Simulation summary

When gaseous WBr3 (name: tungsten tribromide) is calculated with binary-encounter-Bethe (BEB) theory on G0W0 levels//ωB97X-D3(BJ) (remark: not checked against measurements), the electron-impact TICS at 70 eV is 18.2 Å², the electron-impact TICS at 100 eV is 17.1 Å², the electron-impact TICS at 200 eV is 12.8 Å², the electron-impact TICS at 500 eV is 7.24 Å² and the electron-impact TICS at 1000 eV is 4.31 Å². When the aqueous cleavage of the W-O bond of WO2(OH)-OWO2OH (a cluster model of WO3) by H2O2 (keeping its O-O bond) (3 further explicit waters, etchant at 1 mol/L, a path on which the metal first binds the new group) is calculated with PBE0-D3(BJ)/SMD//B3LYP-D4 (remark: this method missed its lab check; the metal has fewer neighbors than in many solids, so may react far more easily than its film; the metal may hold too few waters; ωB97M-V's barriers on metals are below measured ones; forms with a further bridge, which can be much lower, were left out), the largest free energy barrier at 25 °C measured from the reactants or any preceding minimum is 46.9 kJ/mol and the log10 k (Eyring, per bond, k in s⁻¹, 25 °C, 1 M etchant) is 4.6. We ran transition-state theory with Eckart tunneling on ωB97M-V//ωB97X-D3(BJ) on the gas-phase ligand exchange Pt(CH3)2(cod) + AlI3 → Pt(CH3)(cod)I + Al(CH3)I2 (cod: 1,5-cyclooctadiene) (remark: not checked against measurements; part of the path wasn't followed, so the barrier may be higher; overstated, as the saddle lies below the reactants) and found that its log10 of the per-collision reaction probability at 100 °C in the high-pressure limit is 0.0, its log10 of the per-collision reaction probability at 200 °C in the high-pressure limit is -0.1, its log10 of the per-collision reaction probability at 300 °C in the high-pressure limit is -0.7 and its log10 of the per-collision reaction probability at 400 °C in the high-pressure limit is -1.5. When the (Li_{Zn} + Al_{Zn}) complex in indium gallium zinc oxide (space group P2/m) (Ga and Zn ordered in rows, charge +1, spin 1/2, about C1 symmetry, nucleus: Al with 5 O at 1.80 to 2.09 Å, part of the defect, 4.14 Å from the atom with the most spin) is calculated with r²SCAN on HSE06 geometries (remark: the isotropic part lacks core polarization), the isotropic ²⁷Al HFCC is -0.76 MHz and the b(²⁷Al) = (A_∥ − A_iso)/2 is 0.23 MHz. We ran HSE06 ΔSCF on an N atom (bonded to 3 Ga at 1.84 to 1.85 Å; 2.1 Å from the defect's centre; 6.1 Å into the GaN from the interface at the N face (000-1) of GaN) at a Ga vacancy (charge -3; 6.1 Å into the GaN from the interface at the Ga face (0001) of GaN) in a stack of GaN(0001) with an overlayer of Al₂O₃ (remark: atoms' shifts narrowly missed their lab check; one small model of the interface; the glass has partly ordered) and found that its N 1s BE shift vs. the same atom without the defect is -2.43 eV. We ran RPBE//rev-vdW-DF2 on the reaction SiH2I2* → SiHI2* + H* on Si-terminated CoSi2(111) precovered with 2.7 Me-amd per nm² (1.49 nm² cell, Me-amd: N,N'-dimethylacetamidinate) (remark: the layer rearranges into a lower form than its reference; the layer rearranges into a higher form than its reference, and a lower one may exist; the layer has a lower arrangement that the search missed; the barrier may be too low, as DFT didn't follow the whole path) and found that its E_a,rev (from separately adsorbed products) is 1.09 eV. When the product complex of the gas-phase protolysis TaCp(CO)4 + HI → TaI(CO)4 + CpH (singlet spin state) is calculated with ωB97X-D3(BJ), the interatomic distance R(Ta-C) for the bond cleaved during the reaction is 2.29 Å, the MBO of the Ta–C bond that breaks in the reaction is 2.25, the interatomic distance R(H-I) for the bond cleaved during the reaction is 4.85 Å, the MBO of the H–I bond that breaks in the reaction is 0.00, the d(Ta–I) for the bond formed by the reaction is 2.80 Å and the Mayer bond order (MBO) of the Ta–I bond created during the reaction is 0.87. We ran DFT-r2SCAN on the point defect Ni_{Ge} in germanium (lowest-energy configuration for each charge state) (remark: the spin is unsure) and found that its (0/−1) level relative to the valence band maximum is 0.17 eV, its pressure coefficient of the energy separation from the VBM up to the (0/-1) level is -2 meV/GPa and its pressure coefficient of E_C − ε(0/-1) is 49 meV/GPa. Experimentally, Ge (Fd-3m) has a defect level above the valence band of 0.23 eV (for Ni, acceptor, lower level). When a CuInP2S6-type monolayer of CuLaP2Se6 (uniform polarization reversal at fixed lattice, at the transition state) is calculated with r²SCAN+rVV10 (remark: not checked against measurements), the shortest Cu–Se bond length for 6-coordinate Cu is 2.44 Å, the longest Cu–Se bond length (6-fold coordinated Cu) is 3.17 Å, the shortest La–Se bond length for 6-coordinate La is 3.02 Å and the longest La–Se bond length (6-fold coordinated La) is 3.06 Å. When the metathesis reaction RuO(CH₃)₂F₂ + Al(CH₃)₃ → RuO(CH₃)₃F + Al(CH₃)₂F in the gas phase is calculated with PW6B95-D3(BJ)//ωB97X-D3(BJ) (remark: not checked against measurements), the ΔH of reaction at 298 K is -163.0 kJ/mol. When the reaction Ni(CH2CHCH2)(Cp)* → Ni(Cp)* + CH2CHCH2* on Al/Ni-terminated NiAl(110) precovered with 5.3 CH3 per nm² (0.94 nm² cell) is calculated with RPBE//rev-vdW-DF2 (remark: DFT didn't follow the whole path), the energy of the activated complex relative to the reactant in the gas phase is 2.06 eV. When the formation of CH₃Si(CH₃)₂SiHCl₂ from SiH(CH₃)₃ and SiCl₂ via gas-phase insertion is calculated with CCSD(T)//ωB97X-D3(BJ) (remark: the same calculation in ωB97M-V missed its lab check on activation energies), the ΔH‡(298 K) relative to separated reactants on the singlet surface is 51.8 kJ/mol. When the point defect Znᵢ in 4H-carborundum (4H crystal, uncharged defect) is calculated with DFT-PBEsol (remark: from a small supercell, whose images affect the defect strongly), the on-site force constant of Zn along the softest direction is 4.6 eV/Å², the on-site force constant of Zn along the intermediate principal axis is 13.9 eV/Å² and the maximum principal value of the onsite force-constant tensor Φ_ii of the zinc atom is 34.6 eV/Å². We ran harmonic transition-state theory on r²SCAN+rVV10//rev-vdW-DF2 on the reaction Al(CH₃)₃Cl* + TiCl₃* → Al(CH₃)₂Cl* + Ti(CH₃)Cl₃* on the Al-terminated Al₃Ti(110) surface (remark: the same calculation in rev-vdW-DF2 missed its lab check on barriers; an adsorbate has partly split; the path's real top is probably higher; only an estimate, as no saddle converged) and found that its log10 k_b (s⁻¹ per site, unit coverages) at 300 °C is 7.4. When a Ga atom (bonded to 4 O; 3.90 Å from the defect) at interstitial H (charge -1; as H on metal; nearest metals Ga at 1.6 Å, Ga at 2.3 Å, Ga at 2.4 Å, Ga at 2.8 Å and Ga at 3.0 Å) in amorphous In-Ga oxide (In:Ga = 1:5) is calculated with HSE06 on r²SCAN geometries (remark: such values missed their lab check; a learned potential made the glass; usually not the lowest form at this charge), the ⁷¹Ga QCC (C_Q) is -8.7 MHz. We ran DFT-HSE06 on substitutional Tc on the Ga site in zinc-blende GaP (charge -1, spin 1/2, about C3v symmetry, nucleus: P with 4 Ga at 2.35 to 2.36 Å, 5.88 Å from the atom with the most spin, mean of 3 alike) and found that its site spin magnetisation (Voronoi-cell integration) is 0.008 electrons, its atomic s spin population ρ_s (PAW sphere) is 0.002 electrons and its p-orbital spin population in the atom's PAW sphere is 0.003 electrons. We ran optB88-vdW//rev-vdW-DF2 on Mo(CH₂CHCHCH₂)₃* dissociation into Mo(CH₂CHCHCH₂)₂* and CH₂CHCHCH₂* on O-precovered Mo(110) (11.4 O/nm²) (1.75 nm² of surface per periodic cell) (remark: the same calculation in rev-vdW-DF2 missed its lab check on clean surfaces' barriers; the layer has a lower arrangement that the search missed; the barrier may be far too high, as the path may not begin at the reactant's lowest pose; the layer rearranges into a higher form than its reference, and a lower one may exist; any barrier to entering the layer is left out; only an estimate, as no saddle converged) and found that its energy of the activated complex relative to the reactant in the gas phase is -0.04 eV. We ran r²SCAN on HSE06 geometries on the point defect Be_{Al} in alpha-aluminium oxide (charge +1, spin 1, about C1 symmetry, nucleus: Al with 6 O at 1.82 to 1.98 Å, 1.89 Å from the atom with the most spin) and found that its aluminum-27 nuclear quadrupole coupling eQV_zz/h is -2.34 MHz and its site spin magnetisation (Voronoi-cell integration) is -0.007 electrons. When Sc(Me-amd)Cp2 adsorbed on Sc/Si-terminated ScSi(010) (axes c < a < b) (Me-amd: N,N'-dimethylacetamidinate) is calculated with detailed balance with unit sticking on optB88-vdW//rev-vdW-DF2 (remark: the same calculation in rev-vdW-DF2 missed its lab check on binding energies; an adsorbate's ring lies on the surface, and has nearly left its metal; some starts fell apart, so it may be short-lived), the base-10 logarithm of the desorption rate constant in s⁻¹ at 200 °C is -7.7, the base-10 logarithm of the desorption rate constant in s⁻¹ at 300 °C is -2.6 and the base-10 logarithm of the desorption rate constant in s⁻¹ at 400 °C is 1.0. We ran r²SCAN with a full core hole on an O atom (of a hydroxyl; neighbours Zn at 2.01 Å (which has 4 O), Zn at 2.04 Å (4 O), Zn at 2.05 Å (4 O); H at 0.969 Å; 0.97 Å from the defect) at interstitial H (charge +1; as a hydroxyl; nearest metals Zn at 2.4 Å, Zn at 2.5 Å, Zn at 2.6 Å, Zn at 3.2 Å and Zn at 3.2 Å) in a-GaZnO (Ga:Zn = 1:2) (remark: such values missed their lab check; a learned potential made the glass) and found that its ΔE_onset (O K-edge XAS, relative to the same atom without the defect) is 1.82 eV and its O K-edge NEXAFS centroid shift referenced to the same atom without the defect is 0.84 eV. When one argon atom introduced into the amorphous TiN structure (in one cell, at the highest saddle of the easiest endless path, with nearby atoms N 2.36, N 2.37, Ti 2.37, Ti 2.39, Ti 2.48, N 2.55, N 2.60, Ti 2.72 Å away, without zero-point energy) is calculated with DFT-r2SCAN (remark: not checked against measurements; the glass itself settled at a site, which makes this unsure; a most stable site has a host atom moved to another place, and a lower one may have been missed; for H in metallic glasses such barriers are mostly above the measured ones; a learned potential made the glass), the diffusion activation energy E_D is 5.33 eV. When the (Oᵢ + Fᵢ) complex in elemental silicon (spin-polarized, total moment 1 μB at charge state 0 and 0 μB at charge state -1, not the lowest-energy structure but a metastable one at charge state 0) is calculated with HISS + one-dimensional multiphonon theory with HSE06 coupling (remark: one charge is never the lowest (negative U); such values missed their lab check badly, and real capture can be far faster), the σ_n(T = 300 K) for direct multiphonon capture of an electron at a defect of charge 0 is 9.3e-16 cm². When SiH2Cl2 adsorbed on GaAs(110), with one OH on each top Ga and one H on each top As (coverage 0.74 per nm², intact) is calculated with ωB97M-V//r²SCAN+rVV10 (remark: not checked against measurements; the surface is metastable, as it has a lower form; at best metastable, as a reacted form is lower in r2SCAN+rVV10), the E_slab+ads − E_slab − E_ads,free is -0.72 eV. We ran r²SCAN on r²SCAN+rVV10 geometries on a surface Si atom (bonded to 2 Si and Ge, and to F of the adsorbate; 3.5 Å below the adsorbate-free surface's top heavy atom) beside reacted F2 (split into 2 × F (on Si)) on Si0.5Ge0.5(100)-(2×1), with one Cl on each dimer atom (coverage 0.82 per nm²) (remark: one random arrangement of the alloy; other products may be lower) and found that its ground-state QTAIM charge of Si is 0.86 e and its Q_Bader of Si (final state, incl. core-hole charge) is -0.13 e.